First-principles data

strontium niobium oxide (Sr3Nb2O7) in P4_2/mnm by r2SCAN => elastic shear modulus 67 GPa, E 177 GPa